First-principles data

compound  symmetry  system  method  remark  result  measured
GeSi11  R3  N substituting for Ge, 1 in 4  r2SCAN  doubtful  total spin moment per cell 0.250 μ_B; maximum local spin moment 0.013 μ_B  -
ilmenite-type ZnSnO3  No. 148  point defect Ag_Sn, 1 in every 8 substituted  BEEF-vdW  -  total spin moment per cell 0.999 μ_B; maximum local spin moment 0.309 μ_B  -
Sc2ZrNiCu2AlGa2  Amm2  -  r2SCAN  -  density 6.131 g/cm^3; avg. NN distance r_NN 2.568 angstrom; unit cell dimension a 3.846 angstrom; unit-cell edge length b 11.49 angstrom; c 6.538 angstrom; average nearest-neighbor distance around Al (CN = 12) 2.813 angstrom  -
Heusler LiNi2Ge  Fm-3m  Zn substituting for Ni, 1 in 16  r2SCAN+rVV10  -  D(E) averaged from about 0.4 eV below to about 0.4 eV above E_F 0.537 states/eV per atom  -
BaAu2Ga2 intermetallic  No. 139  -  PET-OMat-S (machine-learned potential)  -  lowest ω_opt(Γ) (< 0 if imaginary) 53.22 cm-1  -
Ir2Rh intermetallic  No. 164  -  PBEsol+DMFT  -  long-time d-shell moment in the paramagnet (maximum over sites) 0.095 μ_B; maximum short-time (τ = 0) d-shell moment 1.289 μ_B; quasi-particle mass in units of the bare band mass 1.071  -
PdCuAl2 intermetallic  No. 123  -  r2SCAN  -  D(E) averaged from about 0.4 eV below to about 0.4 eV above E_F 0.195 states/eV per atom  -
Ca2NiZn7 intermetallic  No. 115  point defect V_Zn× (site 1 of 5), 30-atom supercell, referenced to the pure elements  r2SCAN+rVV10  doubtful  E_f 0.53 eV  -
Co2N  P-31m  (11-20) surface, 9.3 Å film  N12  -  work function Φ 4.05 eV  -
CaYSe2F  No. 129  (100) face, slab thickness = 4.0 Å  PBEsol  -  conduction band minimum below the vacuum level 3.68 eV  -
In4AlPSb4  No. 44  (100) face, slab thickness = 6.7 Å  r2SCAN+SOC  doubtful: it includes the strain energy of another functional's geometry  surface energy γ 0.50 J/m^2  -
ordered InCl0.25I0.75  No. 65  point defect Se_Cl, 1 in every 4 substituted  HSE06  -  calculated largest spacing between adjacent energy levels near the Fermi level 1.289 eV; calculated HOMO-LUMO energy gap ΔE_HL 0.000 eV  -
Al6P5Sb  No. 5  (100) face, slab thickness = 5.9 Å  PBEsol  -  surface energy γ 1.01 J/m^2  -
ZnS  P3m1  -  HSE06  -  calculated largest spacing between adjacent energy levels near the Fermi level 3.312 eV; calculated HOMO-LUMO energy gap ΔE_HL 3.312 eV  ZnS (β, F-43m): band gap = 3.6 eV (0 K)
ordered HgSe0.5S0.5  No. 8  -  r2SCAN  -  compression modulus 53 GPa  -
tantalum sulfide (Ta3S2)  No. 139  point defect W_Ta (10-fold site), 1 in every 15 substituted  r2SCAN+rVV10  -  D(E) averaged from about 0.4 eV below to about 0.4 eV above E_F 0.452 states/eV per atom  -